* InBiSb2S3Te3 (Cm), Cm order with 67% unlike pairs: rev-vdW-DF2 E_form -0.28 eV/atom